First-principles data

At the DD-r2SCAN level, the N$_{\mathrm{O}}$–Va$_{\mathrm{Zn}}$ pair in monoclinic InGaZnO$_{4}$ (indium gallium zinc oxide) (space group P2/m, monoclinic) (with its cations ordered, in its lowest form at each charge) (remark: the supercell may bias an open shell's anisotropy; not checked against measurements) shows a sensitivity of the defect formation energy to biaxial tensile strain in the (001) plane, charge state -2, electron chemical potential at the VBM of -172 meV/% and a first derivative of the defect formation energy with respect to tensile strain, [100] uniaxial stress, q = -2, Fermi level pinned at the top of the valence band of -42 meV/%.
According to HSE06 hybrid DFT, Cu$_{\mathrm{Hf}}$ in monoclinic HfO$_{2}$ (in its lowest form at each charge) (remark: the spin is unsure; the supercell may bias an open shell's anisotropy; not checked against measurements) has a sensitivity of the defect formation energy to biaxial tensile strain in the (001) plane, charge state -1, electron chemical potential at the VBM of 64 meV/% and a first derivative of the defect formation energy with respect to tensile strain, [100] uniaxial stress, q = -1, Fermi level pinned at the top of the valence band of -24 meV/%.
At the r2SCAN meta-GGA level, W$_{\mathrm{Al}}$ in alpha-Al$_{2}$O$_{3}$ (space group R-3c, rhombohedral) (in its lowest form at each charge) (remark: the supercell may bias an open shell's anisotropy; not checked against measurements) shows a sensitivity of the defect formation energy to biaxial tensile strain in the (001) plane, charge state +2, electron chemical potential at the VBM of -69 meV/%, a rate of change of the formation energy with uniaxial-stress tensile strain along [100], q = +2, Fermi energy at the valence band edge, lowest value over orientations of -43 meV/% and a strain coefficient of the formation energy (tension positive) for uniaxial loading along [100] with free lateral relaxation, most positive over orientations, charge +2, Fermi level at E$_{V}$ of 2 meV/%.
According to DD-r2SCAN, the F$_{\mathrm{O}}$–W$_{\mathrm{Hf}}$ pair in monoclinic ordered Hf$_{0.5}$Zr$_{0.5}$O$_{2}$ (space group Pc, monoclinic) (an ordered alloy, in its lowest form at each charge) (remark: the supercell may bias an open shell's anisotropy; not checked against measurements) has a sensitivity of the defect formation energy to biaxial tensile strain in the (001) plane, charge state -1, electron chemical potential at the VBM of -49 meV/% and a first derivative of the defect formation energy with respect to tensile strain, [100] uniaxial stress, q = -1, Fermi level pinned at the top of the valence band of 8 meV/%.